crystal	case	functional	remark	result
NH2/NH-terminated amorphous Si3N4 (4.3 NH2/nm², 4.3 NH/nm²)	reaction N-H* + RuCp2 → N-Ru(C5H5)* + CpH (RuCp2 = bis(cyclopentadienyl)ruthenium) at a full inhibitor layer of acetic acid (bound by AcOH + NH2* → C2H3O2* + NH3; 4.3 per nm²), less one molecule per cell,, supercell area of 1.16 nm²	r²SCAN+rVV10	one patch of a glass that a learned potential made; the slab has a lower form	d(H–C) of the reacting pair at the TS 1.33 Å; d(Ru–N) of the reacting pair at the TS 2.25 Å; d(N–H) of the reacting pair at the TS 1.39 Å; TS Ru–C distance (reacting, shortest of 5) 2.40 Å; longest of the 5 reacting Ru–C distances at the transition state 3.64 Å
Ti2AlC MAX phase	-	r²SCAN + SOC	not checked against measurements	spin-summed Fermi surface area 18.5 Å⁻²; average carrier speed at the Fermi level 5.31 ×10⁵ m/s; electronic density of states at the Fermi energy, N(EF) 0.305 states/(eV atom)
Se_S defect in a free-standing 1T-SnS2 monolayer	-	HSE06 hybrid DFT	a charge is only barely stable	stable charge state at midgap Fermi level 0.00 e; highest stable charge state 2 e; lowest stable charge state 0.00 e
amorphous In-Ga-Zn oxide (In:Ga:Zn = 2:2:1)	Ga atom (bonded to 5 O at 1.88 to 2.05 Å), defect-free, quenched sample 1	HSE06 on r²SCAN geometries	such values missed their lab check; a learned potential made the glass; the sign means little, as η is near 1	gallium-71 quadrupolar coupling C_Q -26.0 MHz